Q: What does r2SCAN+rVV10 give for neutral antisite Cr on the Mg sublattice (Cr_Mg) in Mg₂Cr₃GaS₈ (R-3m, rhombohedral) (28-atom simulation cell) (remark: not the ground state)?
A: The net μ_spin per cell is 22 Bohr magnetons and the maximum local spin moment is 3.440 Bohr magnetons.

Q: What does HISS give for the CaScAuTe₃(001) surface (P2₁/m, monoclinic) (9.6 Å thick film)?
A: The EA is 3.95 eV.

Q: What does r2SCAN+rVV10 give for a Ru-for-Bi substitution (Ru_Bi) in skippenite (Bi₂Se₂Te) (R-3m, rhombohedral) (1/14 substitution)?
A: The net μ_spin per cell is 1 Bohr magnetons.

Task: estimate the DFT-r2SCAN result for Y₂Ag₂Ga₃ (C2/m, monoclinic).
Answer: lattice constant a 10.65 Å, cell length b 4.390 Å, c-axis lattice parameter 6.626 Å, mass per unit volume 7.110 g/cm^3, mean NN distance 2.724 Å and angle between the a and c axes of the conventional cell 114.6 degrees

Task: estimate the rMS-RPBEl result for a Mg-for-Zn substitution (Mg_Zn) in Ru₂ZnAl₃ (P4/mmm, tetragonal) (1/4 substitution) (remark: doubtful: it includes the strain energy of another functional's geometry).
Answer: substitutional energy 0.54 eV

Q: What does SOGGA11 give for a neutral Cu vacancy (site 3 of 5) in NiCu15 (P-6m2) (48-atom cell, Cu-rich) (remark: doubtful: it includes the strain energy of another functional's geometry)?
A: The energy of formation is 0.55 eV.

Q: What does MS0 give for CsRbLiCdF₆ (F-43m, cubic) (remark: doubtful: the cell and its end members may not have kept one structure)?
A: The energy of mixing ΔE_mix (reference states: Rb₂LiCdF₆ and Cs₂LiCdF₆, both in space group Fm-3m) is 4.859 meV/atom.

Task: estimate the vdW-DF-cx result for the PtNi₃Si₄(010) surface (P2₁/m, monoclinic) (8.5 Å thick film).
Answer: near-Fermi-level density of states (DOS, window half-width ≈ 0.2 eV) 0.326 states/eV per atom

Q: What does DFT-r2SCAN give for neutral antisite P on the Al sublattice (P_Al) (site 2 of 4) in ordered AlP₀.₂₅As₀.₇₅ (Pmn2₁, orthorhombic) (32-atom simulation cell)?
A: The mean outward relaxation of the nearest neighbours around the defect is 0.070 Å and the maximum atomic displacement in the host lattice is 0.085 Å.

Q: What does PBEsol+U give for tetragonal YSi₂?
A: The near-Fermi-level density of states (DOS, window half-width ≈ 0.4 eV) is 0.429 states/eV per atom.

Q: What does HSE12s give for Sr₂Mg₅In₃ (P-4m2, tetragonal)?
A: The near-Fermi-level density of states (DOS, window half-width ≈ 0.4 eV) is 0.416 states/eV per atom.

Task: estimate the DFT-HSE06 result for neutral interstitial Cs (Csᵢ) in CsHgAlF₆ (P312, trigonal) (27-atom simulation cell).
Answer: calculated max. energy gap near EF 2.991 eV, calculated electronic gap between occupied and empty levels 1.502 eV, net μ_spin per cell 1 Bohr magnetons and maximum local spin moment 0.382 Bohr magnetons

Q: What does r2SCAN+rVV10 give for an atomically thin sheet of CdMn₂Br₆ (C2/m, monoclinic) (layer count 1)?
A: The energy of cleavage is 0.20 J/m2.

Task: estimate the mBEEF result for PtAuAg2 (Pmm2) (remark: doubtful: it includes the strain energy of another functional's geometry).
Answer: formation energy 0.01 eV/atom

Task: estimate the MACE-MPA-0 (machine-learned potential) result for V₃Ni₂ (I4/mmm, tetragonal) (remark: without LO-TO splitting).
Answer: highest Γ-point phonon frequency 269 cm⁻¹

Q: What does r2SCAN+rVV10 give for VP (I4₁md, tetragonal)?
A: The calculated energy band gap is 0.00 eV.

Task: estimate the AM05 result for Ta₂Co (I4/mcm, tetragonal) (remark: doubtful: the average over energy may be far from the value at the Fermi level itself, and can even change the other way).
Answer: near-Fermi-level density of states (DOS, window half-width ≈ 0.4 eV) 0.927 states/eV per atom

Task: estimate the TM result for the FePdSb₄(010) surface (P2₁/c, monoclinic) (9.5 Å thick film) (remark: doubtful: it includes the strain energy of another functional's geometry).
Answer: surface energy 0.67 J/m2

Task: estimate the PET-MAD-S 1.6 (machine-learned potential) result for a neutral missing Sn atom (V_Sn) (site 1 of 4) in Sn₂Ge₅ (P1, triclinic) (28-atom supercell, Sn-rich conditions).
Answer: energy of formation 2.13 eV

Q: What does PET-OMAD-S (machine-learned potential) give for the (100) surface of KInTe2 (I4/mcm) (17.1 Å film)?
A: The surface energy is 0.17 J/m2.

Q: What does DFT-r2SCAN give for RhCu₂Al₃ (P4/mmm, tetragonal)?
A: The near-Fermi-level density of states (DOS, window half-width ≈ 0.4 eV) is 0.312 states/eV per atom.

Q: What does DFT-r2SCAN give for neutral antisite Ge on the I sublattice (Ge_I) (next to 2 Ge) in Cs₂GeI₄ (I4/mmm, tetragonal) (35-atom simulation cell)?
A: The net μ_spin per cell is 1 Bohr magnetons and the maximum local spin moment is 0.374 Bohr magnetons.

Task: estimate the DFT-r2SCAN result for Fe₄Co (P-3m1, trigonal).
Answer: atomic volume 9.9 A^3/atom

Task: estimate the DFT-r2SCAN result for Ga substituting for Ge in Y2CdGe2 (P4/mbm) (1 in 12).
Answer: near-Fermi-level density of states (DOS, window half-width ≈ 0.4 eV) 0.309 states/eV per atom

Q: What does DFT-PBEsol give for ordered InP₀.₂As₀.₈ (Imm2, orthorhombic)?
A: The elastic Debye temperature θD is 248.9 K.

Q: What does HSE06+D3(BJ) give for an atomically thin sheet of TiGeTe₄ (Cmc2₁, orthorhombic) (layer count 1)?
A: The effective mass of electrons is 0.28 mₑ.

Task: estimate the DFT-r2SCAN result for a Si-for-Sn substitution (Si_Sn) in IrSn (P-3m1, trigonal) (1/18 substitution).
Answer: lattice constant a 3.947 Å, c-axis lattice parameter 5.654 Å, ⟨d⟩ from the doped site to its 6 NNs 2.429 Å and volumetric strain based on volume per atom -1.763 %

Task: estimate the HSE12s result for the GaB₃N₃P(11-20) surface (P3m1, trigonal) (7.2 Å thick film).
Answer: EA 3.46 eV

Q: What does DFT (LDA) give for a Pb-for-Sc substitution (Pb_Sc) in K₃ScCl₆ (R-3, rhombohedral) (1/4 substitution) (remark: doubtful: it includes the strain energy of another functional's geometry)?
A: The substitutional energy is 6.30 eV.

Q: What does SevenNet-l3i5 (machine-learned potential) give for the Sc₂Te₃(11-20) surface (R-3, rhombohedral) (10.6 Å thick film)?
A: The surface energy is 0.44 J/m2.

Task: estimate the DFT-PBEsol result for a neutral missing Sb atom (V_Sb) (next to 2 Al, 2 Ga and 4 Sb) in ordered Ga₁.₅Al₀.₅NSb (P1, triclinic) (supercell size: 32 atoms, reference: pure elements).
Answer: energy of formation 0.85 eV

Task: estimate the DFT-HSE06 result for a Sn-for-In substitution (Sn_In) in Ag₅ZnIn (P4/mmm, tetragonal) (1/4 substitution) (remark: doubtful: it includes the strain energy of another functional's geometry).
Answer: substitutional energy 0.21 eV